DFT results

Calculations on La6CoAu2 [P2_1/c] with r²SCAN yield an electronic density of states at the Fermi level N(EF) of 0.90 per eV per atom. With r2SCAN+rVV10, we obtain for Li3VO4·8H2O [Pc] an electron density-of-states effective mass of 11 m_0, a CB effective density of states at room temperature of 9.4e+20 cm^-3, a gap to the next-higher conduction band of 0.00 eV, an effective mass of a hole (m*h) of 16 m_0, a hole DOS effective mass of 10 m_0 and a VB effective density of states at room temperature of 8.5e+20 cm^-3. With r2SCAN+rVV10, we obtain for Tl3TmY2S6 [C2/m] an electric field gradient Vzz at Y of 1.83 ×10²¹ V/m² and an EFG asymmetry parameter η at the Y site of 0.07. With r²SCAN, we obtain for Zr5Mn4Pd [P4/mmm] an electronic density of states at the Fermi level N(EF) of 0.70 per eV per atom.